Computed values

With r2SCAN+D4, we obtain for a neutral vacant Na site in hexagonal Rb₂NaP (space group P6₃/mmc) (32-atom supercell) a net spin magnetic moment per cell of 1 μ_B and a maximum site-projected spin moment of 0.257 μ_B.
Calculations on a free-standing 2D crystal of monoclinic HfSTe (space group P2₁/m) (1-layer) with rev-vdW-DF2 yield a work function of 5.06 eV.
Calculations on Pd2Ni6N (space group Fm-3m) with r2SCAN+rVV10 yield an electronic density of states near the Fermi level (within about 0.2 eV) of 1.251 states/eV per atom.
Calculations on the monoclinic MgCuInTe₃ (010) surface (space group Cm) (6.6 Å slab) with HSE06 yield a surface energy of 0.33 J/m².
Calculations on tetragonal ordered InP₀.₈Sb₀.₂ (space group I-4) with r²SCAN yield a hole eff. mass (directional harmonic avg.) of 0.138 m₀.
With PBEsol, we obtain for a neutral native Ti interstitial in orthorhombic Ti₃VC₃ (space group Cmcm) (28-atom supercell) (remark: doubtful: the average over energy may be far from the value at the Fermi level itself, and can even change the other way) an electronic density of states near the Fermi level (within about 0.4 eV) of 0.450 states/eV per atom.
With r²SCAN, we obtain for the (100) surface of YPd2Zn4 (space group P42/mnm) (11.0 Å film) an electronic density of states near the Fermi level (within about 0.2 eV) of 0.447 states/eV per atom.
Calculations on Pd substituting for Au in Ba2AuAg3Sn4 (space group P-4m2) (1 in 4) with HSEsol yield an electronic density of states near the Fermi level (within about 0.4 eV) of 0.402 states/eV per atom.
Calculations on O-site C (site 1 of 2) in trirutile ZnTa₂O₆ (8.33% C substitution) with mBJ yield a net spin magnetic moment per cell of 2 μ_B and a maximum site-projected spin moment of 0.789 μ_B.
With r²SCAN, we obtain for Se-site P in hexagonal Zr₅Pb₃Se (space group P6₃/mcm) (site fraction 1/4) a cell length a of 8.701 Å, a unit-cell edge length c of 6.113 Å, a mean dopant–neighbour distance over the 8 closest atoms of 2.737 Å and a change in average atomic volume of -0.403 %.
With r2SCAN+rVV10, we obtain for Si-site Al in a sheet of SiP (site fraction 1/32) (remark: doubtful) a VBM depth below vacuum of 6.08 eV.
Calculations on a neutral vacant K site in monoclinic ordered Cs₀.₅K₀.₅O (space group C2/c) (32-atom supercell) with HSE06 yield a net spin magnetic moment per cell of 1 μ_B.
Calculations on monoclinic RbAg₃Te₂ (space group C2/m) with MACE-MPA-0 (machine-learned potential) yield a G_VRH of 6.24 GPa, a Hill-averaged Young's modulus of 15.87 GPa, an elastic stiffness coefficient c11 of 21.73 GPa, an elastic stiffness coefficient c12 of 8.38 GPa, an elastic stiffness coefficient c13 of 8.08 GPa and an elastic stiffness coefficient c33 of 14.05 GPa.
Calculations on orthorhombic Ni₃Sn (space group Pmmn) with r2SCAN-L yield an electronic density of states near the Fermi level (within about 0.2 eV) of 0.647 states/eV per atom.
Calculations on the tetragonal Cu₂ZnI₄ (101) surface (space group I-42m) (15.9 Å slab) with HSE06 yield an electron affinity χ of 2.92 eV.
With r²SCAN, we obtain for the (101) surface of Zr4CuGa (space group P4/mcc) (8.1 Å film) an electronic density of states near the Fermi level (within about 0.2 eV) of 1.000 states/eV per atom.